| compound | case | functional | shift of the vacuum level from the unmodified surface, relative to the potential deep in the slab [eV] |
|---|---|---|---|
| surface-hydroxylated bixbyite Y2O3(111) (3.1 × 10¹⁴ bridging OH/cm²) after HF uptake of 0.5 × 10¹⁴ cm⁻² | 1.94 nm^2 surface supercell | r2SCAN+rVV10 | 0.06 |
| initially bare wurtzite ZnO(10-10), after adsorbing 3.0 HBr per nm² | 1.34 nm² cell | RPBE//r2SCAN+rVV10 | 0.43 |